Computed values

Compound & Space group & System & Functional & Remark & Result \\
\hline
4H-SiC & P63mc & interstitial Mo, 4H polytype, charge +2, spin 1, about Cs symmetry, nucleus: Si with 4 C at 1.77 to 2.07 Å and 1 Mo at 2.20 Å, 2.2 Å from the atom with the most spin & HSE06 & the ground state is unsure; the isotropic part lacks core polarization & ²⁹Si isotropic hf coupling (Axx + Ayy + Azz)/3 12.4 MHz; anisotropic ²⁹Si hyperfine constant b (A∥ = a + 2b) -0.77 MHz \\
ferroelectric orthorhombic HfO2 & - & complex of an Al-on-Hf substitution and a F-on-O substitution, charge +1, spin 1/2, on the O site with 3 Hf at a mean 2.10 Å, about C1 symmetry, nucleus: O with 1 Al at 1.89 Å and 2 Hf at 2.30 to 2.55 Å, with the most spin & r2SCAN on HSE06 geometries & a lower, rearranged state exists; the electron may be partly the host's own; in a test radical the isotropic part was over 25% off the all-electron value & isotropic hyperfine parameter a for ¹⁷O -87.2 MHz; uniaxial hyperfine constant b of the oxygen-17 nucleus (A∥ = a + 2b) -98.1 MHz \\
amorphous InGaO_x (In/Ga = 1/1) & - & O atom (bonded to 3 In at 2.07 to 2.29 Å), melt-quench model no. 5, without defects & r2SCAN with semicore states & such values missed their lab check; a learned potential made the glass & ¹⁷O quadrupolar coupling constant C_Q 3.80 MHz \\
amorphous InGaZnO4 generated with a cooling rate of 270 K/ps & - & O atom (neighbours Ga at 1.92 Å (which has 4 O), Zn at 2.16 Å (4 O), In at 2.16 Å (6 O), In at 2.23 Å (5 O); 1.53 Å from the defect) at an O vacancy (charge +2; the missing O was bonded to 1 In and 2 Ga; nearest metals Ga at 2.0 Å, In at 2.1 Å, In at 2.8 Å, Ga at 3.0 Å and Ga at 3.1 Å) & LAK on r2SCAN geometries & such values missed their lab check; a learned potential made the glass & ¹⁷O quadrupolar coupling constant C_Q 1.66 MHz; asymmetry parameter of the nuclear quadrupole interaction 0.14 \\
InP & F-43m & Ge_In at the P-core Lomer edge dislocation, Burgers vector 1/2⟨110⟩, line along ⟨110⟩, glide plane (001), core structure: 5/7 ring, one defect per 16.7 Å of line & HSE06 on r2SCAN geometries & the same calculation in r2SCAN missed its lab check in Si; includes the potential of a charged line, which depends on the cell; the crystal between the cell's cores is strongly sheared & segregation energy to the dislocation with EF at VBM + 0.44 eV, sign chosen so that positive means attraction 0.61 eV; segregation energy to the dislocation with EF at VBM + 0.91 eV, sign chosen so that positive means attraction 0.61 eV \\
amorphous mixed oxide of indium, gallium and zinc in the atomic proportions 3:1:2 & - & O atom (bonded to 2 In and 1 Ga; 3.34 Å from the defect) at an O vacancy holding one H (charge -1; as H on metal; the missing O was bonded to 1 In and 2 Zn; nearest metals Zn at 1.8 Å, In at 1.9 Å, Zn at 1.9 Å, In at 3.1 Å and Ga at 3.5 Å) & r2SCAN & not checked against measurements; a learned potential made the glass; it may ionize in a larger cell; metals trap two of the electrons, and in HSE06 such forms are almost never as stable as charge +1; without the cell's charged background, about 0.2 eV higher per unit of positive charge; with the core hole its sign may differ & initial-state O 1s core-level shift (CLS) from the mean O binding energy in the defect-free film 0.07 eV; initial-state O 1s core-level binding energy shift relative to the same atom in the defect-free structure -0.04 eV \\
amorphous In-Zn oxide (In:Zn = 5:1) & - & Zn atom (bonded to 4 O at 1.91 to 2.01 Å), defect-free, quenched sample 5 & LAK on r2SCAN geometries & such values missed their lab check; a learned potential made the glass & zinc-67 quadrupolar coupling C_Q -20.6 MHz \\
one Zr atom adsorbed on the (0001) face of Ru whose fcc hollows are saturated with H & - & - & r2SCAN+rVV10 & - & adatom–H bond length (shortest) at the lowest-barrier diffusion transition state 2.12 Å; adatom height at the transition state of the easiest hop, relative to the clean surface's outermost atom 0.93 Å; QTAIM (Bader) charge at the saddle point of the lowest-barrier hop 1.50 e; unsigned Hirshfeld spin moment of the adatom in the transition state for the easiest hop 0.00 μB \\
gaseous GeF4(py) & - & name: tetrafluoro(pyridine)germanium & binary-encounter-Bethe (BEB) theory on Hartree-Fock orbitals with an ωB97M-V threshold & this method missed its lab check & maximum total electron-impact ionization cross section 16.3 Å² \\
BiSbTe3 & P2/m & Ge on Te's site, an ordered alloy, on the 2n site with 1 Sb + 2 Bi neighbours at a mean 3.04 Å, with the pure elements as reservoirs & rev-vdW-DF2 with HSE06 band edges & an unsure finite-size correction; not checked against measurements & defect formation energy at mid-gap 1.12 eV; equilibrium charge state for a mid-gap Fermi level -2 e \\
hydroxylated β-Ga2O3(010), with 5.8 terminal OH and 5.8 bridging OH per nm² & - & reaction O-H* + HfCl4 → O-HfCl3* + HCl (first ligand exchange), 1.37 nm² cell & ωB97M-V//r2SCAN+rVV10 & r2SCAN+rVV10 missed its lab check on barriers; a higher saddle may lie on the way; the path ends above the lowest product, and the step's own rise may be far lower & overall energy barrier including desorption (largest rise from any state to a later one) 1.77 eV \\
amorphous InZnO_x (In/Zn = 1/5) & - & O atom (neighbours Zn at 1.89 Å (which has 3 O), Zn at 1.95 Å (4 O), Zn at 2.10 Å (5 O), In at 2.19 Å (5 O)), melt-quench model no. 6, without defects & HSE06 ΔSCF on r2SCAN geometries & not checked against measurements; a learned potential made the glass & O 1s BE shift vs. mean O BE of the defect-free film 0.11 eV \\
solid Mn(C6H5O)(CO)3 (C6H5O has SMILES [O-]C=C1C=CC=C1) & - & crystalline molecular solid, P21/c symmetry, primitive-cell Z = 4 & rev-vdW-DF2 & this method missed its lab check on differences between like compounds; melting and decomposition are ignored; this method overstates metal-organics' vapor pressures, on average over tenfold; this functional's sublimation energies depend on the pseudopotentials & log10(p_vap/Pa) at 25 °C -0.2; log10(p_vap/Pa) at 75 °C 2.2; log10(p_vap/Pa) at 125 °C 3.9; T_subl at p_sat = 1 Torr 347 K \\
cubic diamond (C) & - & complex of Si at a substitutional site and a vacancy, charge -1, spin 1/2, about C2h symmetry, nucleus: C with 4 C at 1.53 to 1.55 Å, 2.47 Å from the atom with the most spin, mean of 4 alike & r2SCAN on HSE06 geometries & - & Voronoi atomic spin population ρ 0.013 electrons \\
W & Im-3m & ordered alloy with Se substituting for 1 of 16 W atoms, W15Se (Pm-3m), neutral cell, [100] uniaxial tension with lateral and shear stresses relaxed & r2SCAN & - & interatomic distance for the most elongated W–W neighbor pair under 12.5% tensile strain 3.607 Å; interatomic distance for the most elongated W–W neighbor pair under 15% tensile strain 3.691 Å; interatomic distance for the most elongated W–W neighbor pair under 16.2% tensile strain 3.732 Å; interatomic distance for the most elongated W–W neighbor pair under 17.5% tensile strain 3.772 Å \\
isolated Os adatom on Rh(111) & - & - & RPBE & the same calculation in r2SCAN+rVV10 missed its lab check on barriers; functionals disagree on its spin & lowest hopping diffusion barrier 0.294 eV \\
TS of the gas-phase ligand exchange Ta(CH3)3Cl2 + SiH3N(CH3)2 → Ta(N(CH3)2)(CH3)3Cl + SiH3Cl & - & on the singlet potential energy surface & ωB97X-D3(BJ) & - & imaginary frequency magnitude 117 1/cm; Hirshfeld charge of the first reactant fragment 0.00 e \\
(Ca, Zr) co-doped layered hexagonal GaN with 16.7% Ca and 16.7% Zr on the cation sites, layers held flat & - & pinned to the wurtzite polymorph's (0001) surface mesh, biaxial in-plane strain of +2%, cation disorder from a single Ga32Ca8Zr8N48 SQS & PBEsol & not checked against measurements & cell parameter a 3.423 Å; lattice constant c 4.827 Å \\
AlNi3 & Pm-3m & O atoms dispersed at random in the lattice interstices, 5.8 for every 100 sites of the host lattice, starting from ferromagnetic order, stationary atoms, mean over transport directions, conductivities of both spins summed & LDA + Kubo-Greenwood on PBEsol geometries & not checked against measurements; spin mixing could raise it; any ferromagnetism of this host is weak, and may not be real & residual electrical resistivity 113 uOhm cm; specific residual resistivity of the defects ρ0/c 20 μΩ cm per % of sites \\
aqueous oxalic acid attack breaking the Zr-O bond of Zr(OH)3-OZr(OH)3 (ZrO2 cluster model) & - & 3 added explicit waters, c(etchant) = 1 mol/L, via initial addition of the new group to the metal & LC-ωPBE-D3(BJ)/SMD//B3LYP-D4 & this method missed its lab check; the metal has fewer neighbors than in many solids, so may react far more easily than its film; the metal may hold too few waters; ωB97M-V's barriers on metals are below measured ones; forms with a further bridge, which can be much lower, were left out & largest free energy barrier at 25 °C measured from the reactants or any preceding on- or off-pathway minimum 50.3 kJ mol⁻¹; log10 of the pseudo-first-order Eyring rate constant per bond in s⁻¹ at 25 °C and 1 mol/L etchant 4.0 \\
Ir(CH2CHCH) adsorbed on the Al(CH3)-precovered (5.9 nm⁻²), Al/Ir-terminated IrAl(110) surface & - & A = 1.02 nm² & rev-vdW-DF2 & this method missed its lab check on clean surfaces; the layer rearranges into a higher form than its reference, and a lower one may exist; an adsorbed state may be short-lived & formation energy w.r.t. Ir(s) + CH4(g) + H2(g) 2.96 eV; ΔE_ads relative to the clean surface (positive = weaker adsorption) -0.62 eV \\
bulk AlAs (F-43m) in which 1.56% of the aluminum sites are occupied by tin (impurity density 3.4×10²⁰ cm⁻³) & - & neutral dopants in a periodic supercell, undoped r2SCAN lattice parameters, without SOC & LAK on r2SCAN geometries & not checked against measurements; its carriers are neither clearly free nor bound & VBM energy of the doped crystal relative to the pristine VBM, after alignment at the host cores -0.016 eV; spectral weight retained by the valence band edge 99 %; proportion of the VBM wavefunction residing on Sn 0.5 %; Ev(minority spin) − Ev(majority spin) 0.001 eV; dopant-induced CB edge shift (host-core reference) -0.025 eV; CBM spectral weight 99 % \\
aqueous conversion of [Ti(C2H3O3)(OH)(H2O)4]²⁺ (octahedral, singlet, ligand bound by 1 alcohol O, protonated at carboxyl O) to [Ti(C2H3O3)(OH)(H2O)3]²⁺ (octahedral, singlet, ligand bound by 1 alcohol O and 1 carboxyl O, protonated at carboxyl O) & - & balanced by liquid water; ligand, in any protonation state: glycolate & ωB97M-V/SMD//B3LYP-D4 with no outer waters & not checked against measurements & standard Gibbs free energy change at 25 °C -1.3 kJ mol⁻¹ \\
amorphous InZnO_x (In/Zn = 1/3) & - & Zn atom (bonded to 4 O; 3.69 Å from the defect) at an O vacancy (charge +2; the missing O was bonded to 1 In and 3 Zn; nearest metals Zn at 2.2 Å, Zn at 2.2 Å, In at 2.6 Å, Zn at 2.6 Å and Zn at 3.5 Å) & r2SCAN & such values missed their lab check; a learned potential made the glass & zinc-67 quadrupolar coupling C_Q -17.7 MHz; asymmetry parameter of the nuclear quadrupole interaction 0.16 \\
(10-14) MnCl2 & - & reaction Mn* + Cl* + H2(g) → MnH* + HCl(g) at a top Mn atom (originally bonded to 5 Cl), cell area 1.58 nm² & ωB97M-V//r2SCAN+rVV10 & not checked against measurements & reaction energy of the ligand uptake step 1.97 eV \\
cubic ZnS (F-43m) with Cl on 3.12% of the S sites (8.0×10²⁰ cm⁻³) & - & periodic array of neutral dopants, at the undoped r2SCAN lattice, no spin-orbit coupling & TASK on r2SCAN geometries & the same calculation in HSE06 missed its lab check & calculated ΔEg on doping (host-like band edges) -0.060 eV \\
the reaction Mo(NH3)P(PF3)2* → MoP(PF3)2* + NH3* on Mo/N-terminated β-Mo2N(001) & - & - & harmonic transition-state theory on RPBE//rev-vdW-DF2 & the program warned about an electronic state & log10 of the reverse rate constant in s⁻¹ at 300 °C, per site at unit coverages 5.1 \\
the reactant complex of the gas-phase ligand exchange PtCl2(CO)2 + Ga(CH3)3 → Pt(CH3)Cl(CO)2 + Ga(CH3)2Cl & - & singlet & ωB97X-D3(BJ) & - & separation of the gallium and chlorine atoms between which the reaction forms a bond 2.66 Å; Mayer bond order of the Ga–Cl bond formed in the reaction 0.23 \\
splitting of surface-bound SiH3N(CH3)2 into surface-bound N(CH3)2 and SiH3 on the Si-terminated (210) face of HfSi (b shortest, a longest) & - & - & r2SCAN+rVV10//rev-vdW-DF2 & the same calculation in rev-vdW-DF2 missed its lab check & activation energy from the adsorbed reactant 0.63 eV; apparent activation energy relative to the gas-phase reactant -1.27 eV \\
α-Al2O3 & R-3c & Y on Al's site next to interstitial O, charge -1, spin 1/2, about C1 symmetry, nucleus: O with 3 Al at 1.79 to 1.90 Å and 1 Y at 2.11 Å, 3.86 Å from the atom with the most spin & HSE06 & this charge is never the stable one & isotropic hyperfine parameter a for ¹⁷O -11.3 MHz; uniaxial hyperfine constant b of the oxygen-17 nucleus (A∥ = a + 2b) -5.63 MHz; ¹⁷O CQ 3.31 MHz; nuclear quadrupole coupling asymmetry η 0.26; Voronoi atomic spin population ρ 0.029 electrons; l = 0 projected spin population in the atom's PAW sphere 0.001 electrons \\
gas-phase abstraction Sc(Me-amd)3 + OH → Sc(CH3NC(CH3)NCH2)(Me-amd)2 + H2O & - & Me-amd: N,N'-dimethylacetamidinate & r2SCAN-D4//ωB97X-D3(BJ) & the same calculation in ωB97M-V missed its lab check on transition metals' reaction enthalpies & enthalpy of reaction at 298 K -142.2 kJ mol⁻¹ \\
2H-WS2:Fe (P63/mmc, [Fe] = 7.7×10²⁰ cm⁻³, 4.17% of W sites) & - & layered bulk crystal, neutral dopants repeated periodically, lattice constants of the undoped crystal (r2SCAN+rVV10), site symmetry -6m2, SOC excluded & TASK on r2SCAN+rVV10 geometries & not checked against measurements; another form is close in energy, and other methods may prefer it; one dopant per cell can't show mixed charge states & number of mobile carriers per dopant in the bands of the host 0.00 \\